First-principles data

Within DFT (PBEsol), a neutral missing S atom (site 2 of 6) in MgCd$_{4}$ZnS$_{6}$ [P3m1, no. 156] (relative to the pure elements, supercell of 36 atoms) is found to have a formation energy of 2.5 eV.
Within SevenNet-l3i5 (machine-learned potential), the (110) surface of Ba2CaMoO6 [Fm-3m] (5.9 Å film) is found to have a surface energy of 0.8 J/m2.
A neutral Zn-on-Pd antisite defect (site 1 of 2) in Pd$_{2}$Zn [Pnma, no. 62] (24-atom supercell, Pd-rich conditions) was studied in PET-OMat-S (machine-learned potential), where its formation energy equals 1.4 eV.
A (111) slab of ordered Ca$_{0.25}$Sr$_{0.75}$ [Pm$\bar{3}$m, no. 221] (10.2 Å thick film) was studied in DFT (PBE), where its work function equals 2.6 eV.